First-principles data

MnIr2Ge (Fm-3m)
functional: PBEsol+DMFT
maximum long-time d-shell magnetic moment in the paramagnetic phase: 3.810 Bohr magnetons
max. instantaneous d moment: 3.927 Bohr magnetons

CoNi2Al3 (P4/mmm)
functional: PBEsol+DMFT
maximum long-time d-shell magnetic moment in the paramagnetic phase: 0.153 Bohr magnetons
max. instantaneous d moment: 1.325 Bohr magnetons
ratio of the quasiparticle effective mass to the band mass: 1.232

Mn4CdGaC2 (P-6m2), in the Mn4ZnGaC2 lattice
functional: PBEsol+DMFT
maximum long-time d-shell magnetic moment in the paramagnetic phase: 1.680 Bohr magnetons
max. instantaneous d moment: 2.471 Bohr magnetons
ratio of the quasiparticle effective mass to the band mass: 3.737

CrMoF6 (R-3)
functional: PBEsol+DMFT
maximum long-time d-shell magnetic moment in the paramagnetic phase: 2.944 Bohr magnetons
max. instantaneous d moment: 3.012 Bohr magnetons